* trinickel carbide (#62): SevenNet-l3i5 (machine-learned potential) volume per atom 9 Å³/atom
* CrF6Pb (#166): mBEEF volume per atom 13 Å³/atom
* BP2Sc4 (#139): PET-OMAD-S (machine-learned potential) minimum optical phonon frequency ω_min at the Γ point (imaginary modes negative) 102.2 1/cm
* YHfZr6Cu4 (I4mm): DFT-PBEsol E_f -0.1 eV per atom
* Sc6TaZr (#25): MACE-MPA-0 (machine-learned potential) minimum optical phonon frequency ω_min at the Γ point (imaginary modes negative) 79.68 1/cm
* PbZn4Se2Te3 (I-4m2): DFT-r2SCAN E_f -0.6 eV per atom
* ordered Ga0.75Al0.25P0.25As0.75 (#156): BEEF-vdW volume per atom 23 Å³/atom
* As2Mg4PRb (#123): OFR2 E_f -0.7 eV per atom